α-quartz SiO$_{2}$, defect pair of a Mg-for-Si substitution and a vacancy on the O sublattice (Mg$_{\mathrm{Si}}$–V$_{\mathrm{O}}$), net magnetization 0 μB (q = 0), 1 μB (q = -1), metastable geometry for q = -1
functional: r²SCAN
remark: other motions may carry the capture; one vibration describes it poorly; from an extrapolated curve; such barriers missed their lab check, and real ones can be far lower
Marcus barrier for valence-band hole capture by the -1 charge state: 0.18 eV

rutile TiO$_{2}$, vanadium-for-Ti substitution, total spin moment of 1 μB in the 0 charge state and 2 μB in the -1 charge state
functional: DD-r²SCAN
remark: depends on the cell's size; such barriers missed their lab check, and real ones can be far lower
Marcus electron-capture barrier, q = 0: 0.01 eV

monoclinic InGaZnO$_{4}$ (P2/m), defect pair of a Hf-for-In substitution and a W-for-In substitution (Hf$_{\mathrm{In}}$–W$_{\mathrm{In}}$), cations ordered, sites In with 6 O at a mean 2.19 Å and In with 6 O at a mean 2.19 Å, net moment 1 μB at charge +3 and 2 μB at charge +2, taken in its metastable configuration at charge +2
functional: HSE
remark: the pair isn't bound at some charges; from an extrapolated curve; such barriers missed their lab check, and real ones can be far lower
Marcus electron-capture barrier, q = +3: 0.06 eV
Marcus barrier for valence-band hole capture by the +2 charge state: 0.56 eV

HfZrO$_{4}$ (Pc), defect pair of a W-for-Hf substitution and H at an interstitial site (W$_{\mathrm{Hf}}$–H$_{\mathrm{i}}$), net magnetization 2 μB (q = -1), 1 μB (q = -2), metastable geometry for q = -2
functional: r²SCAN
remark: the host also self-traps holes; from an extrapolated curve; such barriers missed their lab check, and real ones can be far lower
Marcus barrier for valence-band hole capture by the -2 charge state: 1.87 eV

monoclinic HfO$_{2}$, defect pair of a Si-for-Hf substitution and a Si-for-Hf substitution (Si$_{\mathrm{Hf}}$–Si$_{\mathrm{Hf}}$), total spin moment of 1 μB in the +1 charge state and 0 μB in the 0 charge state
functional: HSE
remark: from an extrapolated curve; such barriers missed their lab check, and real ones can be far lower
Marcus electron-capture barrier, q = +1: 1.75 eV

zinc-blende CdTe (F-43m), F on Te's site, net spin 1 μB at charge 0 and 0 μB at charge -1
functional: DD-r²SCAN
remark: one charge is never the lowest (negative U); it has rearranged away from the named sites; one vibration describes it poorly; such barriers missed their lab check, and real ones can be far lower
Marcus electron-capture barrier, q = 0: 0.01 eV
Marcus barrier for valence-band hole capture by the -1 charge state: 0.06 eV

diamond cubic Si (Fd-3m), defect pair of Sn at a substitutional site and Cu at an interstitial site (Sn$_{\mathrm{Si}}$–Cu$_{\mathrm{i}}$), total spin moment of 0 μB in the +1 charge state and 1 μB in the 0 charge state
functional: HSE
remark: depends on the cell's size; such barriers missed their lab check, and real ones can be far lower
Marcus electron-capture barrier, q = +1: 0.15 eV

3C-SiC (F-43m), interstitial C, net spin 0 μB at charge +2 and 1 μB at charge +1
functional: r²SCAN
remark: the carrier changes its orbital on the way; such barriers missed their lab check, and real ones can be far lower
Marcus electron-capture barrier, q = +2: 0.15 eV
ΔE$_{b}$ for hole capture, q = +1 (classical, from potential energy curves along the configuration coordinate): 0.03 eV
Marcus barrier for valence-band hole capture by the +1 charge state: 0.03 eV

α-Al$_{2}$O$_{3}$, Te-for-O substitution (Te$_{\mathrm{O}}$), net magnetization 1 μB (q = +3), 0 μB (q = +2), metastable geometry for q = +2
functional: HSE
remark: one charge is never the lowest (negative U); such barriers missed their lab check, and real ones can be far lower
Marcus electron-capture barrier, q = +3: 1.52 eV
ΔE$_{b}$ for hole capture, q = +2 (classical, from potential energy curves along the configuration coordinate): 0.87 eV
Marcus barrier for valence-band hole capture by the +2 charge state: 0.72 eV

C (Fd-3m), Se on C's site, net spin 1 μB at charge +1 and 0 μB at charge 0
functional: HISS
remark: such barriers missed their lab check, and real ones can be far lower
Marcus electron-capture barrier, q = +1: 0.65 eV

diamond-cubic Ge (Fd-3m), vacancy of Ge next to interstitial H, net spin 1 μB at charge -2 and 0 μB at charge -3
functional: HISS
remark: from an extrapolated curve; such barriers missed their lab check, and real ones can be far lower
Marcus electron-capture barrier, q = -2: 0.01 eV
Marcus barrier for valence-band hole capture by the -3 charge state: 0.66 eV

m-ZrO$_{2}$, N-for-O substitution (N$_{\mathrm{O}}$), at the O site with 3 Zr neighbors (average distance 2.09 Å), spin moment 0 μB in the +5 charge state and 1 μB in the +4 charge state
functional: HISS
remark: it has rearranged away from the named sites; an unsure charge correction; such barriers missed their lab check, and real ones can be far lower
Marcus electron-capture barrier, q = +5: 1.88 eV

hexagonal La$_{2}$O$_{3}$ (P-3m1), Cr-for-La substitution (Cr$_{\mathrm{La}}$), total spin moment of 2 μB in the +1 charge state and 3 μB in the 0 charge state
functional: r²SCAN
remark: the host also self-traps holes; such barriers missed their lab check, and real ones can be far lower
Marcus barrier for valence-band hole capture by the 0 charge state: 0.20 eV

zinc-blende SiGe, Ag-for-Si substitution (Ag$_{\mathrm{Si}}$), ordered alloy, total magnetic moment 2 μB for q = +1 and 1 μB for q = 0
functional: HSE
remark: the spin is unsure; such barriers missed their lab check, and real ones can be far lower
Marcus barrier for valence-band hole capture by the 0 charge state: 0.08 eV

zinc-blende GaAs (F-43m), Na on Ga's site, net spin 0 μB at charge 0 and 1 μB at charge -1
functional: DD-r²SCAN
remark: the spin is unsure; may be a broken-symmetry spin state; other motions may carry the capture; from an extrapolated curve; such barriers missed their lab check, and real ones can be far lower
Marcus electron-capture barrier, q = 0: 1.60 eV

zinc-blende ZnS (F-43m), Ge on Zn's site, net spin 1 μB at charge +1 and 0 μB at charge 0
functional: HSE
remark: such barriers missed their lab check, and real ones can be far lower
Marcus electron-capture barrier, q = +1: 0.44 eV
ΔE$_{b}$ for hole capture, q = 0 (classical, from potential energy curves along the configuration coordinate): 0.73 eV
Marcus barrier for valence-band hole capture by the 0 charge state: 0.45 eV